DFT results

Calculations on PdAuZn<sub>2</sub>Ge<sub>2</sub> [R3m] with DFT (PBEsol) yield a formation energy of -0.18 eV per atom.
Calculations on Al<sub>4</sub>AsP<sub>3</sub> [P-43m] with MACE-MPA-0+D3(BJ) (machine-learned potential) yield a formation energy of -0.54 eV per atom.
With MACE-MPA-0 (machine-learned potential), we obtain for C15 LaIr<sub>2</sub> a formation energy of -0.72 eV per atom.
With DFT (PBEsol), we obtain for scheelite hafnium germanate a formation energy of -2.67 eV per atom.
With SCAN, we obtain for CsAgMoS4 [F-43m] (remark: doubtful: it includes the strain energy of another functional's geometry) a formation energy of -0.59 eV per atom.
With LAK, we obtain for alpha-Ga<sub>4</sub>GeO<sub>8</sub> [C2/m] (remark: doubtful: it includes the strain energy of another functional's geometry) a formation energy of -2.13 eV per atom.
With SevenNet-0 (machine-learned potential), we obtain for Ni<sub>5</sub>Cu<sub>3</sub>Al<sub>4</sub> [P3m1] a formation energy of -0.43 eV per atom.
Calculations on moissanite-6H (silicon carbide) (initialized in form 2 of P63mc) with optB88-vdW (remark: doubtful: it includes the strain energy of another functional's geometry) yield a formation energy of -0.31 eV per atom. Measurements on it find a formation enthalpy of -65.2 kJ/mol, or -0.338 eV/atom (6H, 298 K).
With PBE+U, we obtain for Na<sub>5</sub>FeGe<sub>2</sub>O<sub>8</sub> [C2] a formation energy of -2.02 eV per atom.
Calculations on hexagonal barium vanadium sulfide [P6<sub>3</sub>/mmc] with DFT-LDA (remark: doubtful: it includes the strain energy of another functional's geometry) yield a formation energy of -1.68 eV per atom.
With MACE-MPA-0 (machine-learned potential), we obtain for In<sub>4</sub>PN<sub>3</sub> [P-43m] a formation energy of 0.06 eV per atom.
With DFT (PBEsol), we obtain for CoPtSi4 [R-3m] a formation energy of -0.53 eV per atom.